P63mc AlN(10-10) on C2/c LuNbO4(110)
functional: r²SCAN+rVV10
work of separation: 2.14 J/m²
shortest distance across: 1.76 Å
interface dipole: 1.65 eV

Pm-3m Mg3NF3(100) on Fm-3m LiBr(100)
functional: r²SCAN+rVV10
work of separation: 0.544 J/m²
shortest distance across: 2.04 Å
interface dipole: -1.03 eV

tetragonal WO3 (001) deposited on tetragonal CaWO4 (001)
functional: r²SCAN+rVV10
work of separation: 0.525 J/m²
shortest distance across: 2.36 Å
interface dipole: -0.655 eV

cubic BaSnO3 (110) deposited on rhombohedral Ba3W2O9 (01-12)
functional: r²SCAN+rVV10
work of separation: 1.26 J/m²
shortest distance across: 2.18 Å
interface dipole: 0.340 eV

cubic Li2Te (110) deposited on cubic Ca3PN (110)
functional: r²SCAN+rVV10
work of separation: 1.05 J/m²
shortest distance across: 1.97 Å
interface dipole: 1.46 eV

orthorhombic LaInO3 (001) deposited on hexagonal CaTa4O11 (10-12)
functional: r²SCAN+rVV10
work of separation: 1.92 J/m²
shortest distance across: 1.98 Å
interface dipole: -1.04 eV

tetragonal InGaP2 (100) [zincblende (110)] deposited on cubic InP (110)
functional: r²SCAN+rVV10
work of separation: 1.78 J/m²
shortest distance across: 2.38 Å
interface dipole: 0.227 eV

TiN (001)/corundum-structured Al2O3 (0001) stack
functional: r²SCAN+rVV10
remark: this method failed a lab check: a work of adhesion's change between two substrates
work of separation: 1.10 J/m²
work of adhesion (at most twice the metal's surface energy): 1.10 J/m²
contact angle: 112 degrees

P-3m1 CaO2H2(0001) on Fm-3m Rb2TeCl6(111)
functional: r²SCAN+rVV10
work of separation: 0.321 J/m²
shortest distance across: 2.63 Å
interface dipole: -0.897 eV

cubic GaAs (110) deposited on orthorhombic CsPbBr3 (010)
functional: r²SCAN+rVV10
work of separation: 0.473 J/m²
shortest distance across: 2.55 Å
interface dipole: 0.0412 eV

tetragonal AgAuF4 (110) deposited on orthorhombic BaNb2O6 (010)
functional: r²SCAN+rVV10
work of separation: 0.948 J/m²
shortest distance across: 2.27 Å
interface dipole: -0.396 eV

Cc Cu2SnS3(010) on Cc Cu2GeS3(010)
functional: r²SCAN+rVV10
work of separation: 1.31 J/m²
shortest distance across: 2.25 Å
interface dipole: 0.123 eV

hexagonal CdS (11-20) deposited on monoclinic HgCdO2 (100)
functional: r²SCAN+rVV10
work of separation: 0.550 J/m²
shortest distance across: 2.28 Å
interface dipole: 0.264 eV

cubic LaAlO3 (110) deposited on orthorhombic Bi2MoO6 (120)
functional: r²SCAN+rVV10
work of separation: 1.25 J/m²
shortest distance across: 1.87 Å
interface dipole: -0.561 eV

cubic Co (100) deposited on orthorhombic AlGaN2 (010) [wurtzite (10-10)]
functional: r²SCAN+rVV10
remark: this method failed a lab check: work of separation
work of separation: 2.43 J/m²

tetragonal NbGa3 (112) deposited on cubic SrO (100)
functional: r²SCAN+rVV10
remark: this method failed a lab check: work of separation
work of separation: 0.916 J/m²

tetragonal W5Si3 (101) deposited on hexagonal ScB2 (0001)
functional: r²SCAN+rVV10
work of separation: 4.87 J/m²
shortest distance across: 2.06 Å
contact potential: -0.871 eV

rhombohedral NaErS2 (0001) deposited on rhombohedral KErS2 (0001)
functional: r²SCAN+rVV10
work of separation: 1.31 J/m²
shortest distance across: 3.01 Å
interface dipole: 1.54 eV

tetragonal Sn (110) deposited on cubic SrS (100), fit 2
functional: r²SCAN+rVV10
remark: this method failed a lab check: work of separation
work of separation: 0.423 J/m²

tetragonal BaNb4O6 (001) deposited on monoclinic CuAl (11-2), fit 3
functional: r²SCAN+rVV10
work of separation: 1.43 J/m²
shortest distance across: 1.89 Å
contact potential: -1.11 eV

Fm-3m Al(111) on Fm-3m Cs2TeCl6(111)
functional: r²SCAN+rVV10
remark: this method failed a lab check: work of separation
work of separation: 0.537 J/m²

tetragonal RuO2 (101) deposited on tetragonal SrWO4 (101)
functional: r²SCAN+rVV10
remark: this method failed a lab check: work of separation
work of separation: 0.684 J/m²

P-3m1 Ag2F(10-10) on P-3m1 MgBr2(0001), fit 2
functional: r²SCAN+rVV10
remark: this method failed a lab check: work of separation
work of separation: 0.356 J/m²

hexagonal BN (0001) deposited on rhombohedral ZnTiO3 (0001), fit 3
functional: r²SCAN+rVV10
work of separation: 0.533 J/m²
shortest distance across: 2.21 Å
interface dipole: -0.791 eV